Computed values

r2SCAN + SOC predicts that C₁₁H₁₀BrNO₂ [No. 4] has a r2SCAN gap with the coupling of 3.07 eV.